Within AM05, Mg3ZnSi2S8 (R-3m) (remark: doubtful: it includes the strain energy of another functional's geometry) is found to have an energy of mixing from Mg2SiS4 and Zn2SiS4 in the Fd-3m structure of 3.570 meV/atom.

MgZn4O5 (I-4m2) was studied in PBEsol+U, where its hole mass (harmonic mean over directions) equals 0.777 m_e.

Li2Sr2BrCl5 (P1) was studied in DFT-r2SCAN, where its lowest optical phonon at the zone centre (negative if imaginary) equals 64.30 cm⁻¹.

Rb4HCl2Br (P2/m) (+1% axial strain along [100] at fixed cross-section) was studied in GW (G0W0 from HSE06), where its theoretical band gap equals 6.28 eV.